Calculated properties

PBEsol ΔSCF on r2SCAN+rVV10 geometries gives a surface Co atom (bonded to 9 Co, and to C of the adsorbate; level with the adsorbate-free surface's top heavy atom; one of 2 alike) beside the adsorbed product of the step ZnEt2 → ZnEt* + Et* on clean Co(0001) (coverage 1.19 per nm²) (remark: its lab check passed, but had no case like this; its calibration, in a metal, may not carry over; the product may have lower forms; about the mean of a spin-split line) a Co 2p3/2 binding energy (referenced to the Fermi level, calibrated to one measured line) of 778.22 eV.
HSE06-D3(BJ)//r2SCAN+rVV10 predicts that the reaction Zr(acac)* + F* + Sn(acac)2(g) → Zr(acac)2* + SnF(acac)(g) at a top Zr atom (originally bonded to 6 F; already out on the surface, 6.4 Å from its lattice site) on fluorine-terminated m-ZrO2(-111) with a F surface density of 18.0 nm⁻² (in a rebuilt form of the surface, 1.33 nm² cell) (remark: not checked against measurements; includes a rearrangement of the surface; the last uptake includes an O atom's return to its site; the surface has many rebuilt forms, and lower ones may exist; the surface is metastable, as it has a lower form) has a reaction energy for uptake of the ligand of -1.08 eV.